Computed values

reaction cyclo[C(CH2CH3)CH2CHCHCHCH]* → PhEt* + H* on Mo(321), PhEt: ethylbenzene by r²SCAN+rVV10//rev-vdW-DF2 (remark: not checked against measurements) → reaction energy relative to isolated adsorbed species, without coadsorbate interactions -0.84 eV